DFT results

| Formula | Symmetry | Case | Functional | Remark | Result |
|---|---|---|---|---|---|
| Ta (tantalum metal) | P4<sub>2</sub>/mnm, no. 136 | Co interstitial | PBEsol on r2SCAN geometries | not checked against measurements | solution energy (against bulk Co) 1.18 eV |
| AlMe3 adsorbed on bare tetragonal SrTiO3(001), SrO-ended | - | coverage 0.83 × 10¹⁴ cm⁻², molecular state | rev-vdW-DF2//r2SCAN+rVV10 | not checked against measurements; the real surface's reconstruction is left out; counts from the monomer, though the vapour can be largely dimers | adsorption energy (negative if bound) -2.81 eV |
| isolated neutral Sr–Nb diatomic system | - | energetically most favorable electronic state identified | scalar-relativistic r2SCAN | - | highest occupied orbital energy (2.2 Å apart) -3.34 eV; highest occupied orbital energy (2.4 Å apart) -3.32 eV; highest occupied orbital energy (2.6 Å apart) -3.33 eV |
| antipolar orthorhombic HfO<sub>2</sub> (space group Pbca) with an anion-site N fraction of 9.38% and a compensating O-site vacancy fraction of 4.69% | - | fully relaxed Hf<sub>32</sub>O<sub>55</sub>N<sub>6</sub> supercell | DFT-PBEsol | not checked against measurements | shortest edge of the pseudocubic cell 5.029 Å; middle edge of the pseudocubic cell 5.071 Å; longest edge of the pseudocubic cell 5.154 Å |
| vacancy-compensated Yb-doped HfO<sub>2</sub> (monoclinic, P21/c) with 12.5% Yb on cation sites and 3.12% vacancies on O sites | - | stress-free, Hf<sub>28</sub>Yb<sub>4</sub>O<sub>62</sub> SQS supercell, one configuration | r2SCAN+rVV10 | - | mean Bader charge of Yb 2.20 e; mean Bader charge of Hf 2.71 e; mean Bader charge of O -1.37 e |
| CH<sub>3</sub>NH<sub>2</sub>(ads) → CH<sub>3</sub>NH(ads) + H(ads) on NiSi(111) with mixed Ni/Si termination | - | - | harmonic transition-state theory on rev-vdW-DF2 | this method missed its lab check on barriers | log10 of the forward rate constant in s⁻¹ (200 °C) 6.4; log10 of the forward rate constant in s⁻¹ (300 °C) 7.6; log10 of the forward rate constant in s⁻¹ (400 °C) 8.4; log10 of the backward rate constant in s⁻¹ (300 °C, per site at unit coverages) 2.4; log10 of the reaction probability per collision from the gas (300 °C) 0.0 |
| amorphous indium gallium zinc oxide with an atomic ratio of In:Ga:Zn = 2:1:1 | - | O atom (bonded to 2 In and 1 Ga at 1.80 to 2.15 Å) (the higher in coupling of 2 such), quenched structure 3, no defects | HSE06 on r2SCAN geometries | such values missed their lab check; a learned potential made the glass | quadrupole coupling C_Q of ¹⁷O 5.88 MHz |
| an isolated pair of neutral C and Ne atoms | - | lowest electronic state found, relative to the separate atoms | scalar-relativistic CCSD(T) | not checked against measurements | interaction energy (0.3 Å apart) 670.4 eV; interaction energy (0.35 Å apart) 478.0 eV; interaction energy (0.4 Å apart) 342.4 eV; interaction energy (0.45 Å apart) 246.4 eV; interaction energy (0.5 Å apart) 178.7 eV; interaction energy (0.6 Å apart) 96.75 eV |